La8Pd5Pt in I-4, neutral La vacancy (next to 2 Pd and 1 Pt), 28-atom simulation cell; r2SCAN meta-GGA; mean outward relaxation of the nearest neighbours around the defect: 0.350 Å; largest displacement magnitude among host-lattice atoms: 1.398 Å
BiSb5Te9 in P3m1, neutral Sb vacancy (site 3 of 5), 45-atom simulation cell; r2SCAN+D3(BJ); mean outward relaxation of the nearest neighbours around the defect: -0.029 Å; largest displacement magnitude among host-lattice atoms: 0.167 Å
Ga4NP2Sb in Pmm2, neutral Ga vacancy (next to 2 N), 32-atom simulation cell; r2SCAN meta-GGA; mean outward relaxation of the nearest neighbours around the defect: 0.240 Å; largest displacement magnitude among host-lattice atoms: 0.483 Å
SnGe6 in R-3m, neutral Ge vacancy (site 5 of 6), 42-atom cell; r2SCAN meta-GGA; mean outward relaxation of the nearest neighbours around the defect: -0.263 Å; largest displacement magnitude among host-lattice atoms: 0.445 Å
CuRh3Ti2 in P-3m1, neutral Cu vacancy, 36-atom simulation cell; r2SCAN meta-GGA; mean outward relaxation of the nearest neighbours around the defect: -0.025 Å; largest displacement magnitude among host-lattice atoms: 0.098 Å
In4ClI3 in Cmmm, neutral Cl vacancy, 32-atom cell; r2SCAN meta-GGA (remark: doubtful: the cell's symmetry or starting geometry may have kept it from a lower structure); mean outward relaxation of the nearest neighbours around the defect: -0.527 Å; largest displacement magnitude among host-lattice atoms: 1.489 Å
C2Nb4SiSn in P-6m2, neutral antisite Nb on the Si sublattice, 32-atom simulation cell; r2SCAN meta-GGA; mean outward relaxation of the nearest neighbours around the defect: 0.111 Å; largest displacement magnitude among host-lattice atoms: 0.137 Å
Ta2MoCo8Ni in P3m1, neutral Ta vacancy (next to 10 Co, 3 Ni and 3 Ta), 36-atom cell; r2SCAN meta-GGA; mean outward relaxation of the nearest neighbours around the defect: -0.038 Å; largest displacement magnitude among host-lattice atoms: 0.181 Å
Sc3Al3N2O6 in C2/m, neutral N vacancy, 28-atom cell; HSE06 hybrid DFT; mean outward relaxation of the nearest neighbours around the defect: -0.014 Å; largest displacement magnitude among host-lattice atoms: 0.122 Å
O3Pm2 in P-3m1, neutral O vacancy (6-fold site), 30-atom simulation cell; r2SCAN meta-GGA; mean outward relaxation of the nearest neighbours around the defect: 0.062 Å; largest displacement magnitude among host-lattice atoms: 0.062 Å
Au3Sn4U3 in I-43d, neutral antisite Au on the Sn sublattice, 40-atom simulation cell; DFT (PBEsol) (remark: not the ground state); mean outward relaxation of the nearest neighbours around the defect: 0.003 Å; largest displacement magnitude among host-lattice atoms: 0.029 Å
Ge2Nb3 in P4/mbm, neutral Nb vacancy (4-fold site), 30-atom simulation cell; r2SCAN meta-GGA; mean outward relaxation of the nearest neighbours around the defect: -0.148 Å; largest displacement magnitude among host-lattice atoms: 0.155 Å
Al3Nb12Sn in Pmmm, neutral antisite Nb on the Al sublattice (site 2 of 2), 32-atom simulation cell; r2SCAN meta-GGA; mean outward relaxation of the nearest neighbours around the defect: 0.041 Å; largest displacement magnitude among host-lattice atoms: 0.079 Å
La9MgSn2 in P4/mmm, neutral La vacancy (site 4 of 4), 24-atom simulation cell; r2SCAN meta-GGA; mean outward relaxation of the nearest neighbours around the defect: -0.050 Å; largest displacement magnitude among host-lattice atoms: 0.268 Å
Ba2Ga4PdZn3 in P-4m2, neutral Ga vacancy (site 1 of 3), 30-atom simulation cell; r2SCAN meta-GGA; mean outward relaxation of the nearest neighbours around the defect: 0.061 Å; largest displacement magnitude among host-lattice atoms: 0.282 Å
CuMnTe2 in P-4m2, neutral antisite Mn on the Te sublattice, 32-atom simulation cell; r2SCAN meta-GGA; mean outward relaxation of the nearest neighbours around the defect: -0.898 Å; largest displacement magnitude among host-lattice atoms: 1.282 Å
Co3GaSc4 in P4/mmm, neutral antisite Co on the Ga sublattice, 32-atom simulation cell; DFT (PBEsol); mean outward relaxation of the nearest neighbours around the defect: -0.038 Å; largest displacement magnitude among host-lattice atoms: 0.070 Å
OTeU in P4/nmm, neutral Te vacancy, 24-atom simulation cell; DFT (PBEsol); mean outward relaxation of the nearest neighbours around the defect: -0.041 Å; largest displacement magnitude among host-lattice atoms: 0.101 Å
CaMg6O8V in P4/mmm, neutral Mg vacancy (site 3 of 3), 32-atom simulation cell; r2SCAN meta-GGA; mean outward relaxation of the nearest neighbours around the defect: 0.149 Å; largest displacement magnitude among host-lattice atoms: 0.255 Å
KNbO3 in Amm2, neutral antisite Nb on the K sublattice, 30-atom simulation cell; r2SCAN meta-GGA; mean outward relaxation of the nearest neighbours around the defect: -0.045 Å; largest displacement magnitude among host-lattice atoms: 0.367 Å
Ag6Zn6Sn in C2/m, neutral Ag vacancy (site 3 of 3), 26-atom cell; r2SCAN meta-GGA; mean outward relaxation of the nearest neighbours around the defect: -0.082 Å; largest displacement magnitude among host-lattice atoms: 0.838 Å
N4SiSnZn2 in I-4, neutral antisite Zn on the Si sublattice, 40-atom simulation cell; r2SCAN meta-GGA; mean outward relaxation of the nearest neighbours around the defect: 0.214 Å; largest displacement magnitude among host-lattice atoms: 0.216 Å
Ca4Ir in Pm-3m, neutral Ca vacancy (12-fold site), 40-atom simulation cell; r2SCAN meta-GGA; mean outward relaxation of the nearest neighbours around the defect: -0.028 Å; largest displacement magnitude among host-lattice atoms: 0.028 Å
SrAg2GaSn in Imm2, neutral Sr vacancy, 25-atom cell; r2SCAN meta-GGA; mean outward relaxation of the nearest neighbours around the defect: -0.015 Å; largest displacement magnitude among host-lattice atoms: 0.093 Å